Calculations on one impact of a neutral 50 eV Ar atom on Si(100)-(2×1), with one Br on each dimer atom (incident along the normal, on a line that passes 0.93 Å from Br 2.1 Å above the top and 0.70 Å from Si at the top, slab at 0 K) with r²SCAN molecular dynamics (remark: not checked against measurements; one trajectory, not a mean) yield a kinetic energy of the scattered Ar of 1.61 eV, an Ar energy retention on reflection of 3.2 %, a kinetic energy of the Br ejected from the front of 5.96 eV, an exit angle of the Br ejected from the front (from the normal) of 53 degrees, an angle of emergence of the backscattered Ar from the normal of 21 degrees and an angle between the incident and final velocities of the scattered Ar of 159 degrees. With r²SCAN molecular dynamics, we obtain for one impact of a neutral 25 eV Ar atom on α-quartz SiO₂(0001) with 9.7 geminal silanols/nm² and 2.8 added HF/nm² (along the surface normal, aiming point 0.1 Å from the uppermost Si atom, trajectory missing H 1.6 Å above the top by 1.57 Å and O 1.6 Å above the top by 1.78 Å, 0 K slab) (remark: not checked against measurements; the total energy wasn't well conserved; one trajectory, not a mean) a kinetic energy of the scattered Ar of 0.77 eV, an Ar energy retention on reflection of 3.1 %, a kinetic energy of the H2O (loose before the impact) ejected from the front (the lower of its 2 distinct values) of 0.11 eV, a kinetic energy of the H2O (loose before the impact) ejected from the front (the higher of its 2 distinct values) of 0.48 eV, a rotational and vibrational kinetic energy of the H2O (loose before the impact) ejected from the front (as it comes clear, the lower of its 2 distinct values) of 0.06 eV and a rotational and vibrational kinetic energy of the H2O (loose before the impact) ejected from the front (as it comes clear, the higher of its 2 distinct values) of 0.11 eV.